Simulation summary

| crystal | space group | system | functional | Mn solution enthalpy [eV] | Mn dissolution enthalpy under solute-saturated conditions [eV] | ΔV$_{rel}$(Mn) [Å³] |
|---|---|---|---|---|---|---|
| V$_{2}$FeB$_{2}$ | P4/mbm | dilute Mn solute | r²SCAN | -0.05 | -0.05 | -0.9 |
| Hf$_{5}$Si$_{4}$ | P4$_{1}$2$_{1}$2 | dilute Mn solute | r²SCAN | 0.25 | 0.71 | -7.6 |
| Ti3GaC | Cmcm | dilute Mn solute | r²SCAN | 0.24 | 0.49 | 0.1 |